DFT results

Ta2PdS6 (space group C2/m), biaxially strained by +3% in the (100) plane, cell otherwise fixed; rVV10; elastic strain energy 17.40 meV atom⁻¹; average in-plane normal stress (+ tensile, − compressive) 4.491 GPa
TaNbC2 (space group C2/m); PET-OMAD-S (machine-learned potential); enthalpy of formation -0.45 eV per atom
CaRh3Ge2 (space group P6/mmm), uniaxial [0001] strain of -3%, laterally clamped; DFT-PBEsol (remark: doubtful: the k-mesh, or the interpolation on it, may be too coarse); DOS near E_F (about ±0.2 eV) 0.298 states/eV per atom
perovskite LaLuO3, -3.6% equibiaxial strain in (100); SevenNet-0 (machine-learned potential); elastic strain energy 27.57 meV atom⁻¹; average in-plane normal stress (+ tensile, − compressive) -8.494 GPa
CdMg3Te4 (space group Pmm2); DFT-HSE06; volume 34.1 Å3/atom
PuRuB4 (space group Cmmm), +2% strain applied along the [010] axis; DFT-HSE06 (remark: not the ground state); net spin moment 0.84 μB per atom
Cd5S2Se3 (space group I4/mmm), -3.6% uniaxial strain along [001], other dimensions held; WC; DOS near E_F (about ±0.2 eV) 0.238 states/eV per atom; elastic strain energy 14.57 meV atom⁻¹; uniaxial stress (tension positive) -6.524 GPa
ZrIrCuAl (space group P-43m); DFT-PBEsol; reflectance (589 nm) 42.45 %; absorption index k at 589 nm 2.061; n at 193 nm 1.638; absorption index k at 193 nm 2.514